Within HSE06 ΔSCF on r²SCAN+rVV10 geometries, a C atom (bonded to H, 2 C and Hf; one of 5 alike) of intact adsorbed HfCp(NMe2)3 on bare Si0.5Ge0.5(100), with buckled dimers (p(2×2)) (coverage 0.82 per nm²) (remark: its lab check passed, but had no case like this; one random arrangement of the alloy; partly dissociated, with a bond stretched by over 18%; at best metastable, as a reacted form is lower) is found to have a C 1s binding energy (referenced to the vacuum level of the adsorbate-free surface, calibrated to one measured line) of 289.88 eV.